First-principles data

Within ωB97M-V//ωB97X-D3(BJ), the gas-phase dissociative ionization e⁻ + SiH3(SMe) → SiH3 + SMe⁺ (rearranged) + 2 e⁻ (remark: not checked against measurements) is found to have a thermochemical threshold at 0 K of 11.47 eV.

A surface Si atom (bonded to O and 2 C, and to Si of the adsorbate; 1.4 Å below the adsorbate-free surface's top heavy atom) beside reacted SiCl2 (turned into CH3Cl2Si (with CH3 from the slab, on Si)) on α-cristobalite SiO<sub>2</sub> (101) with a trimethylsiloxy grafting density of 2.4 nm⁻² and a surface OH density of 2.4 nm⁻² (at a coverage of 0.61/nm²) was studied in HSE06 ΔSCF on r2SCAN+rVV10 geometries (remark: its lab check passed, but had no case like this; one of several forms of this termination; other products may be lower), where its binding energy E<sub>b</sub> of the silicon 2p3/2 level with respect to the vacuum level of the surface without adsorbates (calibrated to one measured line) equals 105.74 eV and its silicon 2p3/2 core-electron binding energy shift (ΔCEBE) from the same level in the substrate equals -2.13 eV.

The complex formed by a substitutional Y impurity at the Ti site and a substitutional Y impurity at the Ti site in anatase O<sub>2</sub>Ti (I4<sub>1</sub>/amd) (charge -1, spin 1/2, about C1 symmetry, nucleus: Y with 6 O at 2.10 to 2.28 Å, part of the defect, 4.64 Å from the atom with the most spin) was studied in DD-PBE0 on HSE06 geometries, where its net spin within the atom's Voronoi cell equals 0.000 electrons.

Within LC-ωPBE-D3(BJ)/SMD//B3LYP-D4, the aqueous cleavage of the Si-Si bond of SiF-Si at a corner of a ten-atom cage cut from silicon and capped with H, as on a (111) face (a cluster model of silicon) by water (helped by NH3) (associative pathway, 3 additional explicit waters, etchant concentration 1 mol/L) (remark: this method missed its lab check) is found to have a ΔG(separated reactants → reactant complex) at 25 °C of 30.4 kJ mol⁻¹, a ΔG‡(TS1) vs. separated reactants (Si–O formation + H transfer, 25 °C) of 51.2 kJ mol⁻¹, a free energy of intermediate 1 (adduct) at 25 °C with respect to the separated reactants of 25.3 kJ mol⁻¹, a G(INT2) − G(separated reactants) at 25 °C (bond broken, new group on the center) of 41.5 kJ mol⁻¹, a G<sub>rel</sub> of the 3rd TS (H transfer, T = 25 °C, zero at separated reactants) of 62.8 kJ mol⁻¹ and a free energy of the product complex with respect to the isolated reactants at 25 °C of -54.3 kJ mol⁻¹.

Within LAK on r2SCAN geometries, an O atom (bonded to 1 Ga and 3 Zn; 3.59 Å from the defect) at an O vacancy holding two H (charge +2; as one H on metal and a hydroxyl; the missing O was bonded to 3 In and 1 Zn; nearest metals In at 2.1 Å, In at 2.1 Å, Zn at 2.5 Å, In at 2.6 Å and Zn at 3.2 Å) in amorphous 2:1:3 indium-gallium-zinc oxide (remark: such values missed their lab check; a learned potential made the glass) is found to have a ¹⁷O C_Q of -3.04 MHz.

Within DFT-HSE06, an interstitial Rh atom in corundum (Al<sub>2</sub>O<sub>3</sub>) (charge +2, spin 1/2, about Ci symmetry, nucleus: O with 4 Al at 1.88 to 2.08 Å and 1 Rh at 2.16 Å, 2.16 Å from the atom with the most spin, mean of 2 alike) is found to have an isotropic hyperfine interaction with the oxygen-17 nucleus of -84.1 MHz, a uniaxial hyperfine constant b of the oxygen-17 nucleus (A∥ = a + 2b) of -21.0 MHz, a C<sub>Q</sub>(¹⁷O) of 1.92 MHz, an asymmetry parameter η of 0.15, a net spin within the atom's Voronoi cell of 0.120 electrons and a local s-channel spin population (PAW-sphere projection) of 0.010 electrons.

Within PBE0-D3(BJ)//ωB97X-D3(BJ), the gas-phase ligand exchange BBr3 + Al(N(CH3)2)3 → BBr2N(CH3)2 + Al(N(CH3)2)2Br (remark: not checked against measurements) is found to have a singlet TS enthalpy at 298 K with respect to the isolated reactants (step 2 of 2) of -183.2 kJ mol⁻¹.

Within LAK, monoclinic CoGe (remark: not checked against measurements) is found to have a ρλ product (constant mean free path), xx, along a of 35.8 ×10⁻¹⁶ Ω m², a ρ<sub>yy</sub> λ along b in the constant-mean-free-path approximation of 6.03 ×10⁻¹⁶ Ω m², a resistivity–mean-free-path product ρλ, zz, constant-λ approximation of 18.5 ×10⁻¹⁶ Ω m², a resistivity–mean free path product ρλ, xz component, constant-λ approximation of -0.0891 ×10⁻¹⁶ Ω m² and a direction-averaged ρ₀λ product (constant mean free path approximation) of 12.1 ×10⁻¹⁶ Ω m².

Within HSE06 on r2SCAN geometries, an O atom (bonded to 2 Ga and 1 Zn; to 2 Ga and 2 Zn without the defect; 2.58 Å from the defect) at an O vacancy (charge +2; the missing O was bonded to 1 Ga and 2 Zn; nearest metals Zn at 1.8 Å, Zn at 1.8 Å, Ga at 2.9 Å, Zn at 3.1 Å and Zn at 3.5 Å) in amorphous Ga-Zn oxide (Ga:Zn = 1:5) (remark: such values missed their lab check; a learned potential made the glass; the sign means little, as η is near 1) is found to have a ¹⁷O C_Q of -4.47 MHz.

a single Mo adatom on Al(111) with W in a quarter of its top layer was studied in r2SCAN+rVV10 (remark: the adatom is partly embedded, or the surface buckles under it; the added element's arrangement is assumed), where its ΔE<sub>ex</sub> (exchange with a surface atom) equals -1.782 eV.

Vacancy-mediated Y diffusion in NNb (P-6m2) (on the Nb sublattice, in a pair with one Nb vacancy) was studied in DFT-r2SCAN (remark: this method missed its lab check), where its diffusion activation energy at constant vacancy concentration equals 2.28 eV.

Within DFT-HSE06, V_Si near the nitrided SiO<sub>2</sub>/4H-SiC interface on the polar faces (3.2 Å into the 4H-SiC from interface 1, the Si face, (0001), of 4H-SiC against nitrided SiO2, at a site bonded to 4 C) (remark: one site in one model) is found to have a total spin magnetisation in charge state -2 of 2 Bohr magnetons, a minimum C–C distance across the vacancy (q = -2) of 3.31 Å and a largest atomic Hirshfeld spin population, on C, charge state -2 of 0.45 Bohr magnetons.

an Al adatom on Ir(100) was studied in r2SCAN+rVV10, where its d<sub>min</sub>(adatom–Ir) at the lowest-energy adsorption site equals 2.48 Å, its height h at the preferred adsorption site, above the top atom of the clean surface equals 1.56 Å, its net Bader charge at the lowest-energy adsorption site equals 1.68 e and its absolute value of the Hirshfeld-projected spin moment on the adatom, most stable site equals 0.00 Bohr magnetons.

Mg-doped AlSb (F-43m, 5.4×10²⁰ cm⁻³, 3.12% of Al sites substituted) (neutral dopants in a periodic supercell, lattice constants fixed at the undoped r2SCAN+rVV10 values, without SOC) was studied in TASK on r2SCAN geometries (remark: the same calculation in HSE06 missed its lab check), where its hole optical effective mass equals 0.427 m_e and its bare plasma energy equals 1.31 eV.

the transition state (TS) of Pt(CH<sub>3</sub>)<sub>2</sub>(CO)<sub>2</sub> + N<sub>2</sub>O → PtO(CH<sub>3</sub>)<sub>2</sub>(CO)<sub>2</sub> + N<sub>2</sub>, a gas-phase oxygen transfer (reaction path with 2S+1 = 1) was studied in ωB97X-D3(BJ), where its N-O distance (breaking bond) equals 1.75 Å, its breaking-bond N-O MBO equals 0.39, its Pt-O distance (forming bond) equals 2.20 Å and its Mayer bond order of the developing platinum–oxygen bond equals 0.58.

An In atom (bonded to 5 O at 2.05 to 2.45 Å) in In-Ga-O in the amorphous phase (In:Ga at. ratio 1:2) (pristine, quenched model 8) was studied in r2SCAN with semicore states (remark: such values missed their lab check, which had only other elements; a learned potential made the glass), where its ¹¹⁵In NMR quadrupolar coupling parameter C_Q equals -358 MHz.

a Si dangling bond (backed by three O) near the interface of SiO2 on Si(001) (model 3) (3.6 Å into the amorphous SiO2 from interface 2, total charge 0, reaction: Si• + H2S → Si-SH + H) was studied in r2SCAN + harmonic transition-state theory (remark: one path at one site in one model; only H's modes are counted, with one too many at the saddle; no tunnelling; not checked against measurements), where its kinetic isotope effect on the reverse rate constant, k<sub>H</sub>/k<sub>D</sub>, at 125 °C equals 0.9 and its kinetic isotope effect on the reverse rate constant, k<sub>H</sub>/k<sub>D</sub>, at 400 °C equals 1.0.

Within harmonic transition-state theory on rev-vdW-DF2, the reaction SiH3Cl* → SiH2Cl* + H* on Si-terminated C54-TiSi2(111) precovered with 3.7 N(CH3)2 per nm² (1.36 nm² cell) (remark: this method missed its lab check on clean surfaces' barriers; any barrier to entering the layer is left out; no saddle, as the path falls straight to the products) is found to have a log10(reaction probability per collision from the gas) at 300 °C, site blocking by the layer ignored of -2.6.

An ordered monolayer of the thiol C10H5F17S (R-SH → RS* + ½ H2, R = 1H,1H,2H,2H-perfluorodecyl) on (111) face of bare rhodium (coverage 3.22 molecules nm⁻², 2 per surface cell) was studied in BEEF-vdW on rev-vdW-DF2 geometries (remark: not checked against measurements), where its grafting energy per molecule from the vapour onto the ungrafted surface (favourable when negative) equals -2.43 eV and its work function of the unfunctionalized surface equals 5.36 eV.

INT2 of the aqueous Si–O bond cleavage in the Si(OSiH<sub>3</sub>)(OH)F–OSiH<sub>3</sub> cluster (SiO<sub>2</sub> model) by HF<sub>2</sub>⁻ with NH<sub>4</sub>⁺ (3 further explicit waters, etchant at 1 mol/L, its parts already together, associative path; at this point: adduct) was studied in ωB97M-V/SMD//B3LYP-D4, where its WBI of the Si–O bond to the leaving group equals 0.41, its IAO charge on the central Si atom equals 1.96 e and its IAO partial charge of the leaving oxygen atom equals -0.88 e.

the gas-phase dissociative electron attachment e⁻ + TeMe(OtBu) → TeMe + OtBu⁻ was studied in PBE0-D3(BJ)//ωB97X-D3(BJ) (remark: not checked against measurements), where its thermochemical threshold at 0 K equals 0.42 eV.

Within DFT-r2SCAN, F-43m GaAs with [Hf_Ga] = 1.4×10²¹ cm⁻³ (6.25% of Ga sites) (periodic dopants in the neutral charge state, lattice vectors of the r2SCAN-relaxed undoped host, spin-orbit effects omitted) (remark: not checked against measurements) is found to have a theoretical E<sub>g</sub>(doped) − E<sub>g</sub>(undoped), taken between host-like band edges of 0.345 eV.

Within RPBE on rescaled r2SCAN geometries, an additional Cl atom in a-TiSi (in one cell, at the highest saddle of the easiest endless path, with nearby atoms Ti 2.27, Ti 2.32, Ti 2.34, Ti 2.51, Si 2.60 Å away, without zero-point energy) (remark: not checked against measurements; a site's energy may be too low, if the glass itself settled; a most stable site has a host atom moved to another place, and a lower one may have been missed; for H in metallic glasses such barriers are mostly above the measured ones; a learned potential made the glass) is found to have an activation energy of the diffusion coefficient of 2.55 eV.

the gas-phase conversion of MoO<sub>2</sub>Cl<sub>2</sub> to MoO<sub>2</sub>(CH<sub>3</sub>CH<sub>2</sub>O)Cl via protonolysis by CH<sub>3</sub>CH<sub>2</sub>OH with release of HCl was studied in CCSD(T)//ωB97X-D3(BJ) (remark: the same calculation in ωB97M-V missed its lab check on transition metals' reaction enthalpies), where its heat of reaction ΔH at 298 K equals 0.2 kJ mol⁻¹.